Computed values

| Compound | Space group | System | Theory | Remark | Result |
|---|---|---|---|---|---|
| indium gallium zinc oxide InGaZnO4 | P2/m | Zn–Sn defect pair (Zn_Ga–Sn_Ga), Ga and Zn ordered in rows, charge +1, spin 1/2, about C1 symmetry, nucleus: In with 6 O at 2.15 to 2.23 Å, 4.64 Å from the atom with the most spin | HSE06 | the isotropic part lacks core polarization | smallest-magnitude principal component of the indium-115 hyperfine interaction -16.8 MHz; ¹¹⁵In A-tensor principal component (middle in magnitude) -18.1 MHz; principal ¹¹⁵In hyperfine coupling constant of largest magnitude -18.2 MHz |
| non-crystalline SiO2 with 1 mol of OH per 6 mol of Si (simulation cell Si36O75H6) | - | reaction Si-O + CH3OH → Si-OCH3 + H-O of one molecule with one Si-O bond, lowest located in a site search for this bond type | r²SCAN on r²SCAN+rVV10 geometries | the same calculation in r2SCAN+rVV10 missed its lab check on reaction energies; the glass is a bond-switching model | reaction energy relative to the gas-phase molecule and the pristine glass (negative = exothermic) -0.35 eV |
| Ta4N5 | I4/m | Os on Ta's site | r2SCAN | not checked against measurements | Os impurity formation energy, referenced to bulk Os and bulk Ta 4.61 eV |
| monoclinic HfO2 | P21/c | Li–In defect pair (Li_i–In_Hf), lowest-energy structure taken separately for each charge | DD-r²SCAN | not checked against measurements | relaxation volume of the defect with charge 0 5.4 Å^3; formation energy sensitivity to equibiaxial tensile strain in the (001) plane for the defect with charge 0, ∂E_form/∂ε -71 meV/%; strain derivative of the defect formation energy under uniaxial tension along [100], charge state 0 -56 meV/% |
| zinc-blende GaAs | F-43m | interstitial Co, charge +1, 2 unpaired electrons, no free-carrier scattering | PBEsol (partly with r²SCAN force constants) + T-matrix and Boltzmann transport | the same calculation in r2SCAN missed its lab check on dopants that give free carriers; the defect's scattering is probably a little low; leaves out scattering by the defect's spin or reorientation | κph (T = 300 K, n_def = 1 × 10¹⁷ cm⁻³) 35.9 W m-1 K-1; 300 K lattice thermal conductivity at a defect density of 1E18 cm-3 35.6 W m-1 K-1; lattice thermal conductivity (LTC) with 1 × 10^19 defects/cm^3 at T = 300 K 33.3 W m-1 K-1; lattice contribution to the thermal conductivity at 300 K with 1 × 10²⁰ defects per cm³ 24.1 W m-1 K-1; 300 K lattice thermal conductivity at a defect density of 1E21 cm-3 11.8 W m-1 K-1 |
| the gas-phase abstraction RhCl(CO)2 + GeH3 → Rh(CO)2 + GeH3Cl | - | - | transition-state theory with Eckart tunneling on ωB97M-V//ωB97X-D3(BJ) | not checked against measurements; in ωB97M-V at 300 °C it's limited by collisions, so only an upper bound; overstated, as the saddle lies below the reactants | decadic logarithm of the fraction of reactive collisions in the infinite-pressure limit at 100 °C 0.0; decadic logarithm of the fraction of reactive collisions in the infinite-pressure limit at 200 °C 0.0; decadic logarithm of the fraction of reactive collisions in the infinite-pressure limit at 300 °C 0.0; decadic logarithm of the fraction of reactive collisions in the infinite-pressure limit at 400 °C 0.0 |
| reactant complex for gas-phase oxidative addition of CH3CH2I to Ru(CH2CHCHCH2)(CO)2 to give Ru(CH2CHCHCH2)(C2H5)I(CO)2 | - | singlet spin state | r²SCAN-D4//ωB97X-D3(BJ) | not checked against measurements | H − H(separated reactants) at 298 K -83.9 kJ mol⁻¹ |
| wurtzite ZnS with Mg on 50% of the cation sites | - | stress-free, one quasi-random Zn24Mg24S48 cell | r²SCAN+rVV10 | not checked against measurements | static dielectric tensor component ε11 = ε22 at constant strain (3 ∥ c) 7.19; ε33^S (static) 7.66; high-frequency dielectric constant perpendicular to the c axis 4.52; high-frequency dielectric constant parallel to the c axis 4.61 |
| SiGe:Zn (F-43m, [Zn] = 1.5×10²¹ cm⁻³, 6.25% of the Si sublattice) | - | chemically ordered alloy, periodic neutral impurities, r2SCAN lattice of the undoped host, spin-orbit coupling neglected | LAK on r²SCAN geometries | the same calculation in HSE06 missed its lab check | calculated Δ(EC − EV) of the pristine host with the same density p of jellium-compensated holes 0.059 eV; m*h,opt of the undoped host at matched carrier density with jellium compensation 0.410 mₑ; unscreened plasma energy of the pristine host with as many holes and a uniform compensating background charge 3.14 eV |
| interfacial As-vacancy–2H complex at the Al2O3/In0.5Ga0.5As(001) interface with As termination | - | interface 1 (Al2O3 on the upper As-terminated In0.5Ga0.5As(001) face), 1.1 Å into the In0.5Ga0.5As | HSE06 | one site in one model; a metastable level; the passivant doesn't stay bonded at the defect; its depth differs with its charge; this method missed its lab check | ε(+5/+4) − E_VBM, In0.5Ga0.5As 0.20 eV; ε(+3/+2) − E_VBM, In0.5Ga0.5As 0.40 eV |
| β-Ga2O3 | C2/m | interstitial H next to interstitial O, net spin 0 μB at charge +1 and 1 μB at charge 0 | r2SCAN | a lower electronic state was found; one charge is never the lowest (negative U); such values missed their lab check | Franck–Condon shift dFC in charge state +1, from the geometry of charge state 0 2.39 eV |
| molybdenum silicide MoSi2 | I4/mmm | free-standing 0.59 nm thick (101) film, 6 atomic layers, Si termination top and bottom, bulk-truncated d12(Si–Mo) = 0.99 Å, ordered N adatoms (7.4 nm⁻²) on the top face only | RPBE on rescaled r²SCAN geometries | this method missed its lab check on elements' work functions; partly reconstructed from the ideal cut | WF (avg. of top and bottom faces) 4.69 eV |
| amorphous In-Ga-Zn oxide (In:Ga:Zn = 1:3:6) | - | O atom (bonded to 1 In, 1 Ga and 2 Zn; 3.52 Å from the defect) (the lower in coupling of 2 such) at interstitial H (charge +1; as a hydroxyl; nearest metals Ga at 2.4 Å, Ga at 2.5 Å, Zn at 2.8 Å, In at 3.4 Å and Zn at 3.5 Å) | r2SCAN | such values missed their lab check; a learned potential made the glass | ¹⁷O quadrupole coupling constant (C_Q) -4.25 MHz; quadrupole asymmetry parameter η 0.57 |
| amorphous In-Ga-Zn oxide (In:Ga:Zn = 3:2:1) | - | Ga atom (neighbours O at 1.84, 1.85 and 1.89 Å; H at 1.53 Å; nearest metal In at 3.00 Å; 1.53 Å from the defect) at interstitial H (charge -1; as H on metal; nearest metals Ga at 1.5 Å, In at 2.3 Å, Ga at 3.4 Å, Ga at 3.7 Å and Zn at 3.8 Å) | r²SCAN ΔSCF | not checked against measurements; a learned potential made the glass; usually not the lowest form at this charge; includes a lasting rearrangement of the glass; without the cell's charged background, about 0.2 eV higher per unit of positive charge | Ga 2p core-level binding energy shift relative to the Ga average in the defect-free film 0.10 eV |
| diamond-cubic Ge | Fd-3m | Nb on Ge's site, charge +1, Nb relaxed off the site, like an interstitial beside a vacancy, no free-carrier scattering, 1e20 defects/cm³ | r²SCAN + T-matrix and Boltzmann transport | this method missed its lab check on dopants that give free carriers; rough, as its electronic state depends on the k-points | reduction in lattice thermal conductivity at 300 K 52 %; defect contribution to the thermal resistivity at 300 K 18 m K/kW |
| (101) surface of α-cristobalite SiO2 with 4.9 Q³ silanols/nm² | - | band of the antisymmetric Hf-Cl stretch of Cl bonded to Hf (mixed with the torsion of OH bonded to Si; one mode per cell) at the reacting site before the step O-HfCl3* + H → O-HfCl2* + HCl (earlier: HfCl4 binds at O-H and loses Cl as HCl), slab model with a cell area of 1.6 nm² | PBEsol | - | average length of the stretching bonds 2.368 Å |
| NiCl2 in its bulk form | R-3m | etch reaction NiCl2(s) + 2 Hacnac(g) → Ni(acnac)2(g) + 2 HCl(g) (acnac = 4-iminopent-2-en-2-olate) | rev-vdW-DF2//r²SCAN+rVV10 | only r2SCAN+rVV10 has a lab check's verdict | overall ΔE per removed atom 0.77 eV |
| AlN(0001) with 0.75 F per top-layer Al atom | - | surface Al atom (bonded to 3 N and F; 1.8 Å below the adsorbate-free surface's top heavy atom) beside intact adsorbed pyridine, surface coverage 1.00 nm⁻² | PBEsol ΔSCF on r²SCAN+rVV10 geometries | its lab check passed, but had no case like this; the slab has an unscreened polarization field; the slab's own field lowers the top's lines by roughly 0.55 eV against the substrate's; a bond of the surface opens | ΔEB(Al 2p3/2) relative to the substrate line 0.73 eV |
| intermetallic Mo3Al | Pm-3n | Sn at the Mo position, chemical-potential range limited by precipitation of the pure elements or by vacancies forming spontaneously, without other compounds as competing phases | RPBE on r²SCAN geometries | not checked against measurements | solution energy of Sn under Mo-rich conditions, relative to bulk Sn 2.20 eV; solution energy of Sn under Al-rich conditions, relative to bulk Sn 1.89 eV |
| the transition state for diffusion of B into the Si-terminated NbSi2(10-12) surface | - | 1.0 B atoms/nm², between its most stable site on the surface and that up to 2.15 Å deep | rev-vdW-DF2 | the highest saddle may be that of a move along the surface | wavenumber ν̃ of the lower of two localised B modes across the path in a static lattice 462 1/cm; larger of the two boron normal-mode frequencies transverse to the reaction path with the host immobilized 524 1/cm |
| C:Hf0.5Zr0.5O2 (antipolar Pbca, C on 1.56% of anion sites, compensating V_O on 1.56% of O sites) | - | stress-free, Hf16Zr16CO62 SQS supercell, one configuration | HSE06 on r²SCAN+rVV10 geometries | not checked against measurements | HOMO energy relative to the polar Pca2_1 phase, anion-aligned 0.17 eV; CBM relative to the polar Pca21 phase's CBM, anion-aligned -0.13 eV |
| cubic Y2O3 | Ia-3 | oxygen divacancy (V_O–V_O), charge 0, atom: O with 4 Y at 2.27 to 2.30 Å, 2.9 Å from the defect | r²SCAN ΔSCF | such values missed their lab check | O 1s core-level shift relative to the perfect crystal -0.04 eV; initial-state term of ΔEB(O 1s) (defective minus perfect crystal) 0.12 eV; ΔEB(O 1s) due to final-state effects (vs. the pristine host) -0.16 eV |
| gallium nitride GaN | - | Mn–As defect pair (Mn_Ga–As_N), charge +2, spin 1, about C3v symmetry, nucleus: Mn with 3 N at 1.80 to 1.81 Å and 1 As at 2.23 Å, part of the defect and with the most spin | r²SCAN on HSE06 geometries | - | Voronoi spin population of the atom 2.133 electrons |
| substitutional Au on the Ti site in amorphous Ti42Si8N50 | - | arithmetic mean over sites | PBEsol on r²SCAN geometries | not checked against measurements; a learned potential made the glass; some hops don't start from their lowest state; only 1 site gave a value; sites were chosen for an easy hop of the host's atom | E_bind to an adjacent Ti vacancy (> 0 for attraction) -0.73 eV |